First-principles data

GaIn2BP4 (Pm) / PET-OMat-S (machine-learned potential) / formation enthalpy: -0.15 eV/atom